First-principles data

| crystal | system | method | remark | titanium 2p3/2 core-electron binding energy shift (ΔCEBE) from the same level in the substrate [eV] | Ti 2p3/2 XPS shift due to initial-state effects, measured from the substrate's own peak [eV] | ΔBE_final(Ti 2p3/2) vs. substrate peak [eV] |
|---|---|---|---|---|---|---|
| TiN(111), with a full layer of NH in the places of the next N | surface Ti atom (bonded to 6 N, and to N of the adsorbate; 0.8 Å below the adsorbate-free surface's top heavy atom) beside adsorbed atomic N, coverage 1.08 per nm² | r2SCAN ΔSCF on r2SCAN+rVV10 geometries | its lab check passed, but had no case like this; an idealized termination; a bond of the surface opens | 0.24 | -0.06 | 0.30 |